DFT results

ScYSe3 (P21/m, #11)
functional: hybrid DFT (HSE06)
lowest optical phonon frequency at Γ (imaginary shown as negative): 44.91 1/cm